compound  space group  case  method  remark  surface energy [J/m²]
La2PdIn2 (010)  C2/m  8.0 Å thick  HSE06  doubtful: it includes the strain energy of another functional's geometry  0.89
vacancy-ordered double perovskite Cs2TeBr6 (111)  Fm-3m  18.8 Å thick  GGA-PBEsol  -  0.06
Ce2Pd2Pb  P4/mbm  (100) surface, 11.7 Å film  HSE06  doubtful: it includes the strain energy of another functional's geometry  1.24
MgZrRh (001)  Pnma  16.3 Å thick  LDA  doubtful: it includes the strain energy of another functional's geometry  2.04
Mg5Sc3  I4/mmm  (100) surface, 7.5 Å film  r²SCAN  -  1.08
Ca3Au2AgIn3 (10-10)  P-62m  6.8 Å thick  HSE06  doubtful: it includes the strain energy of another functional's geometry  0.88
Ga4AlN2P3 (11-20)  R3m  3.6 Å thick  SCAN+rVV10  doubtful: it includes the strain energy of another functional's geometry  0.57
Mg2GeSe4 (101)  I-42m  10.5 Å thick  GGA-PBEsol  -  0.30
TiTaZnC (11-20)  R3m  6.1 Å thick  HISS+SOC  doubtful: it includes the strain energy of another functional's geometry  2.55
SrVZnF6  P312  (11-20) surface, 10.8 Å film  PET-OMat-S (machine-learned potential)  -  0.58
PtAg (0001)  P-3m1  9.5 Å thick  HSE06  doubtful: it includes the strain energy of another functional's geometry  0.91
La2SbTe3 (100)  P4/nmm  8.8 Å thick  GGA-PBEsol  -  0.70
ZrTiSn (10-10)  P-62m  6.4 Å thick  LDA  doubtful: it includes the strain energy of another functional's geometry  2.30
NiAl2  C2/m  (100) surface, 12.8 Å film  r²SCAN  -  1.16
Y2Pt6P  R-3m  (10-11) surface, 14.0 Å film  HSE06  doubtful: it includes the strain energy of another functional's geometry  1.38
Ba2SrS3 (10-10)  P-3m1  3.8 Å thick  PET-MAD-S 1.6 (machine-learned potential)  -  0.80
HfCu2Al (10-10)  P63/mmc  10.8 Å thick  r²SCAN  -  2.48
NaLuO2 (11-20)  R-3m  9.9 Å thick  GGA-PBEsol  -  1.57
Pd3Au2In2Sn  R3m  (11-20) surface, 4.4 Å film  r²SCAN  doubtful: it includes the strain energy of another functional's geometry  0.85
MnBiS2Br (100)  C2/m  6.2 Å thick  r2SCAN+rVV10  not the ground state; doubtful: it includes the strain energy of another functional's geometry  0.57
CsAsH (010)  C2/m  14.1 Å thick  r²SCAN  -  0.40
CaCoNiSi2  I-4m2  (100) surface, 7.7 Å film  GGA-PBEsol  -  1.73
NiCu8 (001)  I4/mmm  7.1 Å thick  GGA-PBEsol  -  1.95
SrPtGe  P213  (001) surface, 9.9 Å film  HISS  doubtful: it includes the strain energy of another functional's geometry  1.11